1. orthorhombic Ge₂TiSiO₈ (space group Pmmm, no. 47): optB86b-vdW+U (remark: doubtful: it includes the strain energy of another functional's geometry) ΔH_mix relative to GeSiO₄ (Pmmm) and GeTiO₄ (Pmmm) 13.24 meV per atom